RuSi [Pm-3m], Fe diffusing by the vacancy mechanism, substitutional on the Ru site, paired with a Ru vacancy, chemical potentials limited by the elemental phases or spontaneous vacancy formation, competing compounds neglected by r2SCAN (remark: this method missed its lab check; an upper bound; diffusion in real samples may be far faster) → activation energy for diffusion including vacancy formation in the ruthenium-rich limit 4.83 eV, activation energy for diffusion including vacancy formation in the silicon-rich limit 4.56 eV
ZrN [Fm-3m], Mg migration by the vacancy mechanism, on Zr's site, paired with a vacancy of Zr, rich limits set by the pure elements or spontaneous vacancies, ignoring other compounds by r2SCAN (remark: this method missed its lab check; diffusion in real samples may be far faster) → activation energy for diffusion including vacancy formation in the zirconium-rich limit 6.31 eV, activation energy for diffusion including vacancy formation in the nitrogen-rich limit 4.09 eV
TaSi2 [P6_222], Cd diffusing by the vacancy mechanism, substitutional on the Si site, paired with a Si vacancy, chemical potentials limited by the elemental phases or spontaneous vacancy formation, competing compounds neglected by r2SCAN (remark: this method missed its lab check; diffusion in real samples may be far faster) → activation energy for diffusion including vacancy formation in the tantalum-rich limit 2.11 eV, activation energy for diffusion including vacancy formation in the silicon-rich limit 2.80 eV
MoN [Pnma], Rh diffusing by the vacancy mechanism, on the Mo site, paired with a V_Mo, axes b < c < a, rich limits from the pure elements or spontaneous vacancy formation, competing phases ignored by r2SCAN (remark: this method missed its lab check; the perfect host can distort, which makes this less sure; diffusion in real samples may be far faster) → activation energy for diffusion including vacancy formation in the molybdenum-rich limit 3.19 eV, activation energy for diffusion including vacancy formation in the nitrogen-rich limit 2.16 eV
V2N [P-31m], Ir diffusing by the vacancy mechanism, substitutional on the V site, paired with a V vacancy, chemical potentials limited by the elemental phases or spontaneous vacancy formation, competing compounds neglected by r2SCAN (remark: this method missed its lab check; diffusion in real samples may be far faster) → activation energy for diffusion including vacancy formation in the vanadium-rich limit 4.86 eV, activation energy for diffusion including vacancy formation in the nitrogen-rich limit 3.22 eV
Mo2C [Pbcn], Ga diffusing by the vacancy mechanism, substituting for Mo, with an Mo vacancy partner, cell setting a < c < b, rich conditions bounded by the elemental phases or by spontaneous vacancy formation, other compounds neglected by RPBE on r2SCAN geometries (remark: the same calculation in r2SCAN missed its lab check; diffusion in real samples may be far faster) → activation energy for diffusion including vacancy formation in the molybdenum-rich limit 4.91 eV, activation energy for diffusion including vacancy formation in the carbon-rich limit 4.63 eV
NbSi2 [P6_222], Pt diffusing by the vacancy mechanism, substitutional on the Si site, paired with a Si vacancy, chemical potentials limited by the elemental phases or spontaneous vacancy formation, competing compounds neglected by optB86b-vdW on r2SCAN geometries (remark: the same calculation in r2SCAN missed its lab check; diffusion in real samples may be far faster) → activation energy for diffusion including vacancy formation in the niobium-rich limit 2.16 eV, activation energy for diffusion including vacancy formation in the silicon-rich limit 2.95 eV
RhSi [Pnma], Y diffusing by the vacancy mechanism, Rh sublattice, paired with V_Rh, lattice parameters b < a < c, rich limits at the elemental references or the onset of spontaneous vacancy formation, other compounds not considered by r2SCAN (remark: this method missed its lab check; may not be converged with the cell's size; an upper bound; diffusion in real samples may be far faster) → activation energy for diffusion including vacancy formation in the rhodium-rich limit 3.73 eV, activation energy for diffusion including vacancy formation in the silicon-rich limit 2.04 eV
TiSi2 [Cmcm], Y diffusing by the vacancy mechanism, substituting for Ti, with an Ti vacancy partner, cell setting a < c < b, rich conditions bounded by the elemental phases or by spontaneous vacancy formation, other compounds neglected by PBEsol on r2SCAN geometries (remark: the same calculation in r2SCAN missed its lab check; an upper bound; diffusion in real samples may be far faster) → activation energy for diffusion including vacancy formation in the titanium-rich limit 8.69 eV, activation energy for diffusion including vacancy formation in the silicon-rich limit 6.67 eV
Os [P6_3/mmc], In diffusing by the vacancy mechanism, substitutional on the Os site, paired with V_Os by PBEsol on r2SCAN geometries (remark: the same calculation in r2SCAN missed its lab check on differences between solutes) → E_a for diffusion, equilibrium c_v 6.06 eV, activation energy of diffusion at a fixed vacancy concentration 2.58 eV
TaN [P-62m], Na diffusing by the vacancy mechanism, substitutional on the Ta site, paired with a Ta vacancy, chemical potentials limited by the elemental phases or spontaneous vacancy formation, competing compounds neglected by PBEsol on r2SCAN geometries (remark: the same calculation in r2SCAN missed its lab check; may not be converged with the cell's size; diffusion in real samples may be far faster) → activation energy for diffusion including vacancy formation in the tantalum-rich limit 7.56 eV, activation energy for diffusion including vacancy formation in the nitrogen-rich limit 4.87 eV
Ni2Si [Pnma], In diffusing by the vacancy mechanism, Ni sublattice, paired with V_Ni, lattice parameters b < a < c, rich limits at the elemental references or the onset of spontaneous vacancy formation, other compounds not considered by PBEsol on r2SCAN geometries (remark: the same calculation in r2SCAN missed its lab check; diffusion in real samples may be far faster) → activation energy for diffusion including vacancy formation in the nickel-rich limit 2.37 eV, activation energy for diffusion including vacancy formation in the silicon-rich limit 1.43 eV
Mo3Si [Pm-3n], Zn migration by the vacancy mechanism, on Mo's site, paired with a vacancy of Mo, rich limits set by the pure elements or spontaneous vacancies, ignoring other compounds by PBEsol on r2SCAN geometries (remark: the same calculation in r2SCAN missed its lab check; an upper bound; diffusion in real samples may be far faster) → activation energy for diffusion including vacancy formation in the molybdenum-rich limit 4.15 eV, activation energy for diffusion including vacancy formation in the silicon-rich limit 3.66 eV
Ir [Fm-3m], Rh migration by the vacancy mechanism, on Ir's site, paired with a vacancy of Ir by RPBE on r2SCAN geometries (remark: the same calculation in r2SCAN missed its lab check on differences between solutes) → E_a for diffusion, equilibrium c_v 3.91 eV, activation energy of diffusion at a fixed vacancy concentration 2.43 eV
Ti [P63/mmc], Li migration by the vacancy mechanism, on Ti's site, paired with a vacancy of Ti by PBEsol on r2SCAN geometries (remark: the same calculation in r2SCAN missed its lab check on differences between solutes; a structure wasn't relaxed in its final electronic state) → E_a for diffusion, equilibrium c_v 2.60 eV, activation energy of diffusion at a fixed vacancy concentration 0.39 eV
NiSi2 [Fm-3m], Pt diffusing by the vacancy mechanism, substitutional on the Si site, paired with a Si vacancy, chemical potentials limited by the elemental phases or spontaneous vacancy formation, competing compounds neglected by PBEsol on r2SCAN geometries (remark: the same calculation in r2SCAN missed its lab check; a lower, disordered structure isn't counted; may not be converged with the cell's size; an upper bound; diffusion in real samples may be far faster) → activation energy for diffusion including vacancy formation in the nickel-rich limit 2.14 eV, activation energy for diffusion including vacancy formation in the silicon-rich limit 2.82 eV
TiSi [Pnma], vacancy-mediated Si self-diffusion, self-diffusion, b shortest and a longest axis (b < c < a), element-rich conditions fixed by the pure elements or spontaneous vacancies, secondary phases disregarded by RPBE on r2SCAN geometries (remark: the same calculation in r2SCAN missed its lab check; diffusion in real samples may be far faster) → activation energy for diffusion including vacancy formation in the titanium-rich limit 3.71 eV, activation energy for diffusion including vacancy formation in the silicon-rich limit 5.19 eV
NbN [P-6m2], Bi migration by the vacancy mechanism, on N's site, paired with a vacancy of N, rich limits set by the pure elements or spontaneous vacancies, ignoring other compounds by RPBE on r2SCAN geometries (remark: the same calculation in r2SCAN missed its lab check; an upper bound; diffusion in real samples may be far faster) → activation energy for diffusion including vacancy formation in the niobium-rich limit 5.01 eV, activation energy for diffusion including vacancy formation in the nitrogen-rich limit 6.92 eV
VN [P-6m2], La migration by the vacancy mechanism, on V's site, paired with a vacancy of V, rich limits set by the pure elements or spontaneous vacancies, ignoring other compounds by r2SCAN (remark: this method missed its lab check; a structure wasn't relaxed in its final electronic state; diffusion in real samples may be far faster) → activation energy for diffusion including vacancy formation in the vanadium-rich limit 5.72 eV, activation energy for diffusion including vacancy formation in the nitrogen-rich limit 3.01 eV
Ti2N [P4_2/mnm], Ir diffusing by the vacancy mechanism, substitutional on the Ti site, paired with a Ti vacancy, chemical potentials limited by the elemental phases or spontaneous vacancy formation, competing compounds neglected by PBEsol on r2SCAN geometries (remark: the same calculation in r2SCAN missed its lab check; diffusion in real samples may be far faster) → activation energy for diffusion including vacancy formation in the titanium-rich limit 5.92 eV, activation energy for diffusion including vacancy formation in the nitrogen-rich limit 3.71 eV
IrO2 [P4_2/mnm], Sc diffusing by the vacancy mechanism, substitutional on the Ir site, paired with an Ir vacancy, chemical potentials limited by the elemental phases or spontaneous vacancy formation, competing compounds neglected by PBEsol on r2SCAN geometries (remark: the same calculation in r2SCAN missed its lab check; diffusion in real samples may be far faster) → activation energy for diffusion including vacancy formation in the iridium-rich limit 7.58 eV, activation energy for diffusion including vacancy formation in the oxygen-rich limit 4.92 eV
Ti2AlN [P63/mmc], Sn migration by the vacancy mechanism, on Al's site, paired with a vacancy of Al by PBEsol on r2SCAN geometries (remark: the same calculation in r2SCAN missed its lab check; diffusion in real samples may be far faster) → activation energy of diffusion with equilibrium vacancies, referenced to bulk Al 3.66 eV
ZrSi2 [Cmcm], Be migration by the vacancy mechanism, on Si's site, paired with a vacancy of Si, axes c < a < b, rich limits set by the pure elements or spontaneous vacancies, ignoring other compounds by r2SCAN (remark: this method missed its lab check; diffusion in real samples may be far faster) → activation energy for diffusion including vacancy formation in the zirconium-rich limit 1.62 eV, activation energy for diffusion including vacancy formation in the silicon-rich limit 2.41 eV
MoP [P-6m2], Ir diffusing by the vacancy mechanism, substitutional on the Mo site, paired with a Mo vacancy, chemical potentials limited by the elemental phases or spontaneous vacancy formation, competing compounds neglected by RPBE on r2SCAN geometries (remark: the same calculation in r2SCAN missed its lab check; a structure wasn't relaxed in its final electronic state; a saddle isn't fully relaxed; an upper bound; diffusion in real samples may be far faster) → activation energy for diffusion including vacancy formation in the molybdenum-rich limit 5.51 eV, activation energy for diffusion including vacancy formation in the phosphorus-rich limit 4.26 eV
NbAl3 [I4/mmm], Sn diffusing by the vacancy mechanism, substitutional on the Al site, paired with an Al vacancy, chemical potentials limited by the elemental phases or spontaneous vacancy formation, competing compounds neglected by PBEsol on r2SCAN geometries (remark: the same calculation in r2SCAN missed its lab check; diffusion in real samples may be far faster) → activation energy for diffusion including vacancy formation in the niobium-rich limit 2.27 eV, activation energy for diffusion including vacancy formation in the aluminum-rich limit 2.84 eV
Mo3Al [Pm-3n], Li diffusing by the vacancy mechanism, substitutional on the Mo site, paired with a Mo vacancy, chemical potentials limited by the elemental phases or spontaneous vacancy formation, competing compounds neglected by RPBE on r2SCAN geometries (remark: the same calculation in r2SCAN missed its lab check; an upper bound; diffusion in real samples may be far faster) → activation energy for diffusion including vacancy formation in the molybdenum-rich limit 5.52 eV, activation energy for diffusion including vacancy formation in the aluminum-rich limit 5.21 eV
Au [Fm-3m], La diffusing by the vacancy mechanism, substitutional on the Au site, paired with V_Au by r2SCAN (remark: this method missed its lab check on differences between solutes) → E_a for diffusion, equilibrium c_v 0.41 eV, activation energy of diffusion at a fixed vacancy concentration -0.02 eV
Ti5Si3 [P6_3/mcm], Bi diffusing by the vacancy mechanism, substitutional on the Ti site, paired with a Ti vacancy, chemical potentials limited by the elemental phases or spontaneous vacancy formation, competing compounds neglected by r2SCAN (remark: this method missed its lab check; diffusion in real samples may be far faster) → activation energy for diffusion including vacancy formation in the titanium-rich limit 4.92 eV, activation energy for diffusion including vacancy formation in the silicon-rich limit 3.62 eV
Re [P63/mmc], Mg migration by the vacancy mechanism, on Re's site, paired with a vacancy of Re by r2SCAN (remark: this method missed its lab check on differences between solutes) → E_a for diffusion, equilibrium c_v 4.75 eV, activation energy of diffusion at a fixed vacancy concentration 1.50 eV
Nb [Im-3m], Sb diffusing by the vacancy mechanism, substitutional on the Nb site, paired with V_Nb by PBEsol on r2SCAN geometries (remark: the same calculation in r2SCAN missed its lab check on differences between solutes) → E_a for diffusion, equilibrium c_v 3.24 eV, activation energy of diffusion at a fixed vacancy concentration 0.38 eV
ZrC [Fm-3m], Ge diffusing by the vacancy mechanism, substitutional on the C site, paired with a C vacancy, chemical potentials limited by the elemental phases or spontaneous vacancy formation, competing compounds neglected by optB86b-vdW on r2SCAN geometries (remark: the same calculation in r2SCAN missed its lab check; diffusion in real samples may be far faster) → activation energy for diffusion including vacancy formation in the zirconium-rich limit 2.96 eV, activation energy for diffusion including vacancy formation in the carbon-rich limit 4.14 eV
W2C [P-31m], Nb diffusing by the vacancy mechanism, substitutional on the W site, paired with a W vacancy, chemical potentials limited by the elemental phases or spontaneous vacancy formation, competing compounds neglected by PBEsol on r2SCAN geometries (remark: the same calculation in r2SCAN missed its lab check; diffusion in real samples may be far faster) → activation energy for diffusion including vacancy formation in the tungsten-rich limit 4.98 eV, activation energy for diffusion including vacancy formation in the carbon-rich limit 4.88 eV